crystal	space group	functional	mean atomic volume [Å³ per atom]
monoclinic NaEu₃GdS₅	Cm	DFT (PBE)	24.4
tetragonal CaI₂	I4₁/amd	r²SCAN+rVV10	41.3